First-principles data

We ran r2SCAN on CuMg₂Ni₃ (space group #166) and found that its bulk modulus B0 is 129 GPa.
When BiCa₃I₃ (space group #221) is calculated with r2SCAN+rVV10, the bulk modulus B0 is 30 GPa.
We ran r2SCAN on MoNiPd (space group #59) and found that its bulk modulus B0 is 246 GPa.
We ran r2SCAN on Fe₂La₃Sb₆ (space group #11) and found that its bulk modulus B0 is 63 GPa.
We ran r2SCAN on rhodium phosphate (RhPO₄) (space group #63) and found that its bulk modulus B0 is 142 GPa.
We ran r2SCAN on Ga₃Pt₅ (space group #55) and found that its bulk modulus B0 is 202 GPa.
When Ta₂Th (space group #194) is calculated with r2SCAN, the bulk modulus B0 is 129 GPa.
When PbO2 (space group Pnma) is calculated with r2SCAN, the bulk modulus B0 is 52 GPa. Experiment gives PbO2 (rutile type, P42/mnm) a bulk modulus of 175 GPa.
We ran r2SCAN on As₂₄Co₇Cr (space group #148) and found that its bulk modulus B0 is 117 GPa.
When Mn₄PSi₃ (space group #146) is calculated with r2SCAN, the bulk modulus B0 is 186 GPa.
When Cu₃Te₁₂Y₇ (space group #1) is calculated with r2SCAN+rVV10, the bulk modulus B0 is 41 GPa.
We ran r2SCAN+rVV10 on Hg₃La₂Na₂ (space group #139) and found that its bulk modulus B0 is 31 GPa.